Computed values

crystal	symmetry	system	method	remark	result
bare (010) surface of NiSi (space group Pnma, b < a and b < c)	-	surface Ni atom (bonded to 4 Si, and to Cl and Zr of the adsorbate; level with the adsorbate-free surface's top heavy atom; one of 2 alike) beside intact adsorbed ZrCl4, θ = 0.89 nm⁻²	r2SCAN on r2SCAN+rVV10 geometries	the thin slab distorts; the surface is metastable, as it has a lower form; a bond of the surface opens	ground-state Bader charge of Ni -0.17 e; final-state Bader charge of Ni, including the core-hole charge 0.14 e; full span of initial-state Ni 2p3/2 XPS shifts within the set of like atoms (highest − lowest) 0.13 eV
amorphous TiO2 with 4.1 OH per nm²	-	HfCl4 adsorbed on a full inhibitor layer of butylphosphonic acid (bound by BuPO3H2 + OH* → PC4H10O3* + H2O; 3.4 per nm²), 1.46 nm² cell	r2SCAN+rVV10	one patch of a glass that a learned potential made	shortest chlorine–hydrogen distance, from the molecule to an inhibitor 1.93 Å; shortest hafnium–oxygen distance, from the molecule to an inhibitor 2.10 Å; height of the precursor's Hf relative to the undisturbed layer's topmost non-H atom -1.6 Å; Bader charge of the adsorbate -0.07 e
the reaction TiBr4* + AlH3* → AlH3Br* + TiBr3* on Al-terminated γ-TiAl(110)	-	-	RPBE//rev-vdW-DF2	this method puts whole depositions too far uphill; a bond is so stretched that an adsorbate may be little more than its pieces; may include the slab's own magnetism	surface reaction energy ΔE, each adsorbate in its own cell -0.49 eV
trigonal Te	#152	Ge at a substitutional site (GeTe), growth conditions chosen to minimise the dopant's formation energy, chemical potentials of -0.13 eV (Ge) and 0 eV (Te) referenced to the elements	r2SCAN+rVV10 with HSE06 band edges + a hydrogenic model with r2SCAN's band mass	an unsure finite-size correction; not converged with the cell's size; not checked against measurements	formation energy (charge 0, Fermi level at VBM) 1.37 eV
SF6 adsorbed on amorphous SiO2 with 4.1 Si-CH3 per nm²	-	coverage 0.69 per nm², intact	r2SCAN+rVV10	one small patch, and a learned potential made the glass	substrate deformation energy E<sub>def</sub>,sub 0.05 eV; ΔE<sub>def</sub> of the adsorbate 0.00 eV; interaction energy of the deformed adsorbate and surface -0.44 eV; non-local dispersion part of the adsorption energy -0.33 eV
bare W(110)	-	reaction HfCp(NMe2)3 → C11H22HfN3* + H* (by C-H scission; HfCp(NMe2)3 = (cyclopentadienyl)tris(dimethylamido)hafnium) at a full inhibitor layer of butylphosphonic acid (bound by BuPO3H2 → PC4H10O3* + ½ H2; 5.4 per nm²), 1.48 nm² cell	r2SCAN+rVV10	not checked against measurements; a surface atom is drawn up, over an unknown barrier; from a constrained structure, not a true saddle	transition-state energy relative to the separated reactants 9.50 eV; transition-state energy relative to the adsorbed state 10.19 eV; E<sub>TS</sub>(inhibited) − E<sub>TS</sub>(uninhibited), each at its best site 12.71 eV
splitting of Si(CH3)(CHCH2)* into co-products SiCH3* and CH2CH* on the (111) face of copper	-	-	optB88-vdW//rev-vdW-DF2	not checked against measurements	surface reaction energy ΔE, each adsorbate in its own cell 0.70 eV
bare GaAs(110)	-	band of the Ga-Cl stretch of Cl bonded to Ga (one mode per cell) at the reacting site after the step HfCl4 → HfCl3* + Cl*, in-plane cell area of 1.4 nm²	r2SCAN+rVV10	the product may have lower forms	average length of the stretching bonds 2.194 Å; interatomic force constant along the bond axis, from the Cartesian Hessian 10.2 eV/Å²
amorphous InGaZnO4 of low density (5.24 g/cm³)	-	Zn atom (bonded to 4 O at 1.96 to 2.01 Å), defect-free, quenched sample 8	r2SCAN with semicore states	such values missed their lab check; a learned potential made the glass	⁶⁷Zn C_Q 23.8 MHz
BH<sub>3</sub>* + Cl* → BH<sub>2</sub>* + HCl* on Rh(211)	-	-	harmonic transition-state theory on r2SCAN+rVV10//rev-vdW-DF2	the same calculation in rev-vdW-DF2 missed its lab check on barriers; probably too high; no saddle, and the path may rise further; the slab's lower magnetic state isn't used; a reactant or product has no intact minimum	log10 of the forward reaction rate per site in s⁻¹ at unit coverages and 200 °C -4.3; log10 of the forward reaction rate per site in s⁻¹ at unit coverages and 300 °C -0.9; log10 of the forward reaction rate per site in s⁻¹ at unit coverages and 400 °C 1.5
gaseous RhS2⁻	-	anion of: rhodium disulfide	ωB97M-V//ωB97X-D3(BJ)	a ground state's spin is unsure; spin-contaminated; lacks the spin-orbit correction	multiplicity of the most stable spin state 1
beta-Si3N4	P63/m	Ag on Si's site, net spin 1 μB at charge -2 and 0 μB at charge -3	HSE06	such values missed their lab check	FWHM at 0 K of the luminescence from electron capture by a centre of charge -2 0.47 eV; photoluminescence linewidth at 0 K for recombination of a valence-band hole with the defect in charge state -3 0.48 eV